First-principles data

With HSE06, we obtain for Cl on C's site next to interstitial F in 4H-SiC in P63mc (4H polytype, charge +1, spin 1/2, on the hexagonal site of C, about C1 symmetry, nucleus: Cl with 4 Si at 2.06 to 2.55 Å and 1 F at 2.18 Å, part of the defect, 2.55 Å from the atom with the most spin) (remark: the isotropic part lacks core polarization; in a test radical the isotropic part was over 25% off the all-electron value) a ³⁵Cl A-tensor eigenvalue with the smallest absolute value of 67.0 MHz, a ³⁵Cl principal hyperfine coupling constant of intermediate magnitude of 67.9 MHz and a ³⁵Cl HFC tensor principal component (largest in magnitude) of 74.9 MHz.